DFT results

a-InGaZnO4 cooled at a rate of 3 × 10¹² K/s, O atom (bonded to 3 Ga at 1.86 to 1.88 Å), no defects, quench #3; r2SCAN with semicore states (remark: such values missed their lab check; a learned potential made the glass); ¹⁷O NMR quadrupolar coupling parameter C_Q: 6.38 MHz